Simulation summary

r²SCAN+SOC gives Au₃Al₃SeS₅ [Cm, #8] a formation energy from the elements of -0.82 eV per atom.